Calculated properties

a normal Ga-O bond near the interface of a-SiO2 on beta-Ga2O3(-201) (0.0 Å into the β-Ga2O3 from interface 1, total charge 0, reaction: Ga-O + NH3 → Ga-NH2 + H-O) was studied in r2SCAN+rVV10 (remark: one path at one site in one model; not checked against measurements), where its E_IS relative to neutral site + NH3(g) equals 0.01 eV, its E_TS relative to neutral site + NH3(g) equals 0.73 eV and its final-state energy on the reaction path, measured from the unreacted neutral site and isolated NH3 equals 0.36 eV.
Within HSE06, a regular Si-O bond near the interface of monoclinic HfO2(001) on amorphous SiO2 (0.6 Å into the amorphous SiO2 from interface 1, total charge 0, reaction: Si-O + NH3 → Si-NH2 + H-O) (remark: one path at one site in one model; the bonds that change differ from those named; not checked against measurements) is found to have an E_IS relative to neutral site + NH3(g) of 0.00 eV, an E_TS relative to neutral site + NH3(g) of 1.69 eV and a final-state energy on the reaction path, measured from the unreacted neutral site and isolated NH3 of 0.37 eV.
a regular Si-O bond near the interface of SiO2 on the polar faces of GaN (1.3 Å into the amorphous SiO2 from interface 1, the Ga face, (0001), of GaN against SiO2, total charge 0, reaction: Si-O + NH3 → Si-NH2 + H-O) was studied in HSE06 (remark: one path at one site in one model; the molecule starts bonded to another atom; not checked against measurements), where its E_IS relative to neutral site + NH3(g) equals -1.34 eV.